Computed values

Within PBEsol, the (110) facet of VWSn (I4/mmm, no. 139) (t_film = 4.5 Å) is found to have a mean nearest-neighbor separation of 2.561 Å, a slab thickness between the outermost nuclei of 2.599 Å and a shortest interatomic distance of 2.440 Å.

Within r2SCAN, the (010) facet of Ca₃Zn₂As₄ (C2/m, no. 12) (t_film = 8.2 Å) is found to have a mean nearest-neighbor separation of 2.586 Å, a slab thickness between the outermost nuclei of 6.568 Å and a shortest interatomic distance of 2.383 Å.

Within PBEsol, the (110) facet of CsCl-type neptunium arsenide (Pm3̄m, no. 221) (t_film = 9.7 Å) is found to have a mean nearest-neighbor separation of 2.932 Å, a slab thickness between the outermost nuclei of 7.630 Å and a shortest interatomic distance of 2.880 Å.

Within r2SCAN, the (111) facet of L12 Cu₃Zn (t_film = 4.2 Å) is found to have a mean nearest-neighbor separation of 2.517 Å, a slab thickness between the outermost nuclei of 2.295 Å and a shortest interatomic distance of 2.498 Å.

Within PBEsol, the (001) facet of Fe₂Pd₈Al (C2/m, no. 12) (t_film = 17.4 Å) is found to have a mean nearest-neighbor separation of 2.599 Å, a slab thickness between the outermost nuclei of 16.60 Å and a shortest interatomic distance of 2.464 Å.

The (100) facet of CsNaTe (P4/nmm, no. 129) (t_film = 10.5 Å) was studied in HSE06, where its mean nearest-neighbor separation equals 3.268 Å, its slab thickness between the outermost nuclei equals 8.068 Å and its shortest interatomic distance equals 2.995 Å.

The (101) facet of α-tellurium dioxide (P4₁2₁2, no. 92) (t_film = 12.2 Å) was studied in PBEsol, where its mean nearest-neighbor separation equals 1.908 Å, its slab thickness between the outermost nuclei equals 10.89 Å and its shortest interatomic distance equals 1.881 Å.

Within r2SCAN, the (110) facet of Fe₂CoPd₃ (P4/mmm, no. 123) (t_film = 5.6 Å) is found to have a mean nearest-neighbor separation of 2.594 Å, a slab thickness between the outermost nuclei of 3.899 Å and a shortest interatomic distance of 2.545 Å.

Within r2SCAN, the (101) surface of La3Cu2 (I4/mmm) (10.7 Å film) is found to have a mean nearest-neighbor separation of 3.023 Å, a slab thickness between the outermost nuclei of 9.240 Å and a shortest interatomic distance of 2.890 Å.

The (112̄0) facet of LiSrZnF₆ (P312, no. 149) (t_film = 5.1 Å) was studied in r2SCAN, where its mean nearest-neighbor separation equals 1.920 Å, its slab thickness between the outermost nuclei equals 4.613 Å and its shortest interatomic distance equals 1.798 Å.

Within PBEsol, the (100) facet of uranium diarsenide (P4/nmm, no. 129) (t_film = 9.8 Å) is found to have a mean nearest-neighbor separation of 2.750 Å, a slab thickness between the outermost nuclei of 7.792 Å and a shortest interatomic distance of 2.715 Å.

The (110) facet of C54-titanium disilicide (t_film = 6.2 Å) was studied in r2SCAN, where its mean nearest-neighbor separation equals 2.388 Å, its slab thickness between the outermost nuclei equals 5.535 Å and its shortest interatomic distance equals 2.341 Å.

Within r2SCAN+D3(BJ), a nanosheet of TiBi (P4/nmm, no. 129) (2-layer) is found to have a mean nearest-neighbor separation of 2.893 Å, a thickness d from the bottommost to the topmost atom of 12.47 Å and a mean interlayer distance of 7.884 Å.

Within HSE06, the (110) facet of SnPtO₄ (I4₁md, no. 109) (t_film = 11.6 Å) is found to have a mean nearest-neighbor separation of 1.982 Å, a slab thickness between the outermost nuclei of 11.29 Å and a shortest interatomic distance of 1.945 Å.

Within r2SCAN, the (112̄0) facet of CaSn₂ (R3̄m, no. 166) (t_film = 4.4 Å) is found to have a mean nearest-neighbor separation of 2.912 Å, a slab thickness between the outermost nuclei of 2.032 Å and a shortest interatomic distance of 2.785 Å.

A (100)-oriented film of Ba₃AuAg₃ (thickness ≈ 11 Å, indices referred to the ordered cell, Zn substituted for the outermost Ag) was studied in PBEsol, where its mean nearest-neighbor separation equals 2.978 Å, its thickness d from the bottommost to the topmost atom equals 9.722 Å and its separation between a replacement atom and the closest atom in the rest of the thin film equals 2.575 Å.

The (101) facet of Ag₅Se₄ (I4/m, no. 87) (t_film = 11.8 Å) was studied in PBEsol, where its mean nearest-neighbor separation equals 2.561 Å, its slab thickness between the outermost nuclei equals 8.943 Å and its shortest interatomic distance equals 2.514 Å.

Within r2SCAN, the (112̄0) facet of CdGeTeO₆ (P312, no. 149) (t_film = 7.6 Å) is found to have a mean nearest-neighbor separation of 1.891 Å, a slab thickness between the outermost nuclei of 7.049 Å and a shortest interatomic distance of 1.705 Å.

Within PBEsol, the (010) facet of In₂TiF₆ (C2/m, no. 12) (t_film = 7.5 Å) is found to have a mean nearest-neighbor separation of 1.981 Å, a slab thickness between the outermost nuclei of 6.237 Å and a shortest interatomic distance of 1.794 Å.

The (100) facet of HfCo₄Ge₆ (I4̄2m, no. 121) (t_film = 9.2 Å) was studied in r2SCAN, where its mean nearest-neighbor separation equals 2.331 Å, its slab thickness between the outermost nuclei equals 8.189 Å and its shortest interatomic distance equals 2.233 Å.

The (001) facet of Cu₂ZrS₃ (C2/m, no. 12) (t_film = 19.2 Å) was studied in HSE06, where its mean nearest-neighbor separation equals 2.317 Å, its slab thickness between the outermost nuclei equals 18.47 Å and its shortest interatomic distance equals 2.242 Å.

Within HSE06, the (112̄0) facet of YZnAsO (R3̄m, no. 166) (t_film = 5.9 Å) is found to have a mean nearest-neighbor separation of 2.312 Å, a slab thickness between the outermost nuclei of 4.568 Å and a shortest interatomic distance of 2.130 Å.

The (001) facet of PdCu₂ (I4/mmm, no. 139) (t_film = 4.5 Å) was studied in r2SCAN, where its mean nearest-neighbor separation equals 2.542 Å, its slab thickness between the outermost nuclei equals 2.964 Å and its shortest interatomic distance equals 2.542 Å.

The (112̄0) facet of Ru₅RhPt₂ (P3m1, no. 156) (t_film = 4.1 Å) was studied in r2SCAN, where its mean nearest-neighbor separation equals 2.464 Å, its slab thickness between the outermost nuclei equals 2.796 Å and its shortest interatomic distance equals 2.369 Å.

The (11-20) surface of Ba2PtAl2 (R-3m) (6.4 Å film) was studied in PBEsol, where its mean nearest-neighbor separation equals 2.800 Å, its slab thickness between the outermost nuclei equals 5.322 Å and its shortest interatomic distance equals 2.500 Å.

Within r2SCAN, the (100) facet of SrNiSi₃ (I4mm, no. 107) (t_film = 6.2 Å) is found to have a mean nearest-neighbor separation of 2.479 Å, a slab thickness between the outermost nuclei of 4.450 Å and a shortest interatomic distance of 2.231 Å.

Within r2SCAN, the (001) facet of Pt₅B₂ (C2/c, no. 15) (t_film = 11.4 Å) is found to have a mean nearest-neighbor separation of 2.086 Å, a slab thickness between the outermost nuclei of 10.19 Å and a shortest interatomic distance of 1.974 Å.

The (110) facet of V₂AuS₄ (Imm2, no. 44) (t_film = 12.3 Å) was studied in r2SCAN, where its mean nearest-neighbor separation equals 2.284 Å, its slab thickness between the outermost nuclei equals 11.44 Å and its shortest interatomic distance equals 2.138 Å.

A nanosheet of In₂Ga₂SSe₃ (Pm, no. 6) (1 layer thick) was studied in HSE06+D3, where its mean nearest-neighbor separation equals 2.462 Å, its thickness d from the bottommost to the topmost atom equals 5.144 Å, its unit-cell edge length a equals 3.823 Å and its lattice parameter b equals 6.669 Å.

Within r2SCAN, the (110) surface of MgRh2Si (Fm-3m) (4.2 Å film) is found to have a mean nearest-neighbor separation of 2.475 Å, a slab thickness between the outermost nuclei of 3.010 Å and a shortest interatomic distance of 2.393 Å.

The (100) facet of TaNiP (Pnma, no. 62) (t_film = 6.0 Å) was studied in r2SCAN, where its mean nearest-neighbor separation equals 2.334 Å, its slab thickness between the outermost nuclei equals 5.521 Å and its shortest interatomic distance equals 2.179 Å.

Within r2SCAN, the (101̄0) facet of Pd₆Ge₂As (P6̄2m, no. 189) (t_film = 17.8 Å) is found to have a mean nearest-neighbor separation of 2.513 Å, a slab thickness between the outermost nuclei of 15.87 Å and a shortest interatomic distance of 2.446 Å.